A two-dimensional crystal of GeBiSbTe2Se2 was studied in PET-OMAD-S (machine-learned potential) (remark: doubtful: the cell and its end members may not have kept one structure), where its mixing enthalpy ΔH$_{mix}$ with respect to GeBiSbTe$_4$ and GeBiSbSe$_4$ in the same 2D structure equals 23.69 meV per atom.